orthorhombic CrSc2TeO8 (Cmmm) by r2SCAN shifted to the HSE06 gap => refractive index along the a axis at 589 nm 2.44, refractive index along the b axis at 589 nm 1.99, refractive index at 589 nm for light polarized along c 2.21
monoclinic AgRbCsAs (P2_1/m) by r2SCAN+rVV10 shifted to the HSE06 gap => 589 nm refractive index along an indicatrix axis inclined at 36° to a 2.62, index of refraction at 589 nm for light polarized 52° from the c-axis 3.26, refractive index along the b axis at 589 nm 3.60
orthorhombic ordered Cs0.5Rb0.5C (Pnma) by r2SCAN shifted to the HSE06 gap => refractive index along the a axis at 589 nm 1.68, refractive index along the b axis at 589 nm 1.84, refractive index at 589 nm for light polarized along c 1.69
Sr2YInS5 (Cmc21) by r2SCAN shifted to the HSE06 gap => refractive index along the a axis at 589 nm 2.45, refractive index along the b axis at 589 nm 2.44, refractive index at 589 nm for light polarized along c 2.47
Rb5TcO4F2 (Amm2) by r2SCAN shifted to the HSE06 gap => refractive index along the a axis at 589 nm 1.67, refractive index along the b axis at 589 nm 1.66, refractive index at 589 nm for light polarized along c 1.70
triclinic FeCoF6 (P-1) by r2SCAN+U shifted to the HSE06 gap => n(589 nm) at 58° from the b axis 1.65, index of refraction at 589 nm for light polarized 19° from the c-axis 1.68, n(589 nm) at 39° from the b axis 1.69
orthorhombic AlCuBi2S5 (Cmc2_1) by r2SCAN shifted to the HSE06 gap + SOC => refractive index along the a axis at 589 nm 3.72, refractive index along the b axis at 589 nm 3.67, refractive index at 589 nm for light polarized along c 3.91
orthorhombic Sn2InK2Cl7 (Imm2) by r2SCAN+rVV10 shifted to the HSE06 gap => refractive index along the a axis at 589 nm 2.19, refractive index along the b axis at 589 nm 2.01, refractive index at 589 nm for light polarized along c 1.94
trigonal PuLiCs2Br6 (P-3m1) by r2SCAN+rVV10 shifted to the HSE06 gap => refractive index perpendicular to the c axis at 589 nm 1.73, refractive index at 589 nm for light polarized along c 1.76
triclinic Ba(OH)Br·4H2O (P-1) by r2SCAN+rVV10 shifted to the HSE06 gap => n(589 nm) at 36° from the b axis 1.60, refractive index approximately perpendicular to (001) at a wavelength of 589 nm 1.61, 589 nm refractive index along an indicatrix axis inclined at 35° to a 1.62
tetragonal MnCsBr2Cl (P4/mmm) by r2SCAN+U+rVV10 shifted to the HSE06 gap => refractive index perpendicular to the c axis at 589 nm 1.92, refractive index at 589 nm for light polarized along c 1.87
monoclinic ThAg2Tl2S4 (C2/m) by r2SCAN+rVV10 shifted to the HSE06 gap => refractive index along the b axis at 589 nm 2.99, index of refraction at 589 nm for light polarized 27° from the c-axis 3.01, 589 nm refractive index along an indicatrix axis inclined at 49° to a 3.07